Calculated properties

formula; space group; system; method; remark; result
alpha-Al2O3; -; lanthanum incorporated on the aluminum sublattice, net spin moment: 2 μB for charge +2, 1 μB for charge +1; DFT-r2SCAN; "the carrier changes its orbital on the way; one charge would lose its carrier to a band; such barriers missed their lab check, and real ones can be far lower"; "classical hole trapping barrier from configuration-coordinate potential energy curves, defect charge +1 before capture 0.23 eV; Marcus barrier for hole capture in charge state +1 0.22 eV"
aqueous-phase reaction of OH⁻ with SiH(SiH3)2-SiH3 (Si cluster model) that breaks the Si-Si bond; -; no added explicit waters, c(etchant) = 1 mol dm⁻³, via an associative pathway; ωB97M-V/SMD//B3LYP-D4; "this method missed its lab check; with so few waters the barrier may be far off"; "Gibbs energy of activation at 25 °C taken as the largest increase from the reactants or any preceding minimum 30.3 kJ mol⁻¹; lg(k/s⁻¹) per bond from Eyring theory at 25 °C and c(etchant) = 1 mol/L 7.5; per-bond log_10(k_TST/L mol⁻¹ s⁻¹) at 25 °C in the dilute limit 7.5"
gas-phase dissociation TiCl3(dmae)⁻ → TiCl3 + dmae⁻; -; dmae: 2-dimethylaminoethoxo; ωB97M-V//ωB97X-D3(BJ); not checked against measurements; D(0 K) 4.86 eV
amorphous Ga-Zn oxide (Ga:Zn = 1:2); -; Zn atom (bonded to 4 O at 1.89 to 2.11 Å), defect-free, quenched sample 5; DFT-r2SCAN; "such values missed their lab check; a learned potential made the glass"; "⁶⁷Zn quadrupole coupling constant (C_Q) -24.2 MHz; η_Q 0.59"
Li on free-standing pristine 1L 1H-WSe2 under +2% biaxial strain (tensile); -; adsorption site, 81-atom periodic sheet; r2SCAN+rVV10; the spin state depends on the k-mesh; "HOMO level, with the atom-side vacuum level as zero -3.68 eV; absolute LUMO level on the vacuum scale, atom side -3.60 eV"
near-interface O_i at the GaN(1-100)/SiO2 interface; -; in a-SiO2, 0.7 Å from interface 1, bonded to 2 Ga + 1 Si for q = +2 and 1 Ga + 1 Si for q = -2; TASK; "one site in one model; includes a wider rearrangement of the stack; the defect moves or rebonds away from this site; the same calculation in HSE06 missed its lab check"; "defect effective U parameter centered on charge state +1 0.03 eV; defect effective U parameter centered on charge state 0 1.42 eV"
PtSi; #62; MnP-type, b < a < c, uniaxial tension along [100], all other stress components relaxed; RPBE; in r2SCAN the structure is unstable, or nearly so, even before it's strained; "true tensile stress at 1% strain 1.66 GPa; true tensile stress at 2.5% strain 3.77 GPa; true tensile stress at 5% strain 5.83 GPa; true tensile stress at 7.5% strain 7.30 GPa; true tensile stress at 10% strain 8.16 GPa; true tensile stress at 12.5% strain 8.52 GPa"
wurtzite GaN; -; arsenic incorporated on the nitrogen sublattice neighboring the lithium interstitial, defect charge of +1; DFT-r2SCAN; such values missed their lab check, which had only other elements; "Ga 2p core-electron binding energy shift ΔCEBE referenced to defect-free bulk (initial-state model, mean of 2 atoms at a distance of 1.9 Å from the defect centre) 0.79 eV; defect-induced change in the 2p binding energy of one gallium atom 2.6 Å from the center of the defect (initial-state model, relative to the perfect crystal) 0.79 eV; defect-induced change in the 2p binding energy of one gallium atom 2.9 Å from the center of the defect (initial-state model, relative to the perfect crystal) 0.71 eV; defect-induced change in the 2p binding energy of one gallium atom 3.0 Å from the center of the defect (initial-state model, relative to the perfect crystal) 0.46 eV; defect-induced change in the 2p binding energy of one gallium atom 3.3 Å from the center of the defect (initial-state model, relative to the perfect crystal) 0.42 eV; Ga 2p core-electron binding energy shift ΔCEBE referenced to defect-free bulk (initial-state model, mean of 2 atoms at a distance of 3.5 Å from the defect centre) 0.56 eV"